DFT results

Formula; Symmetry; System; Theory; Surface energy γ [J/m²]
FeGa3Mg2; #194; (10-10) face, thickness t = 9.0 Å; MACE-MPA-0 (machine-learned potential); 0.66
Ru2Si; #12; (100) face, thickness t = 9.7 Å; r2SCAN meta-GGA; 2.84